DFT results

DFT (PBEsol) run on RuIn3 (space group P42/mnm), -3% uniaxial strain along [001] finished: volume = 21.8 Å³ per atom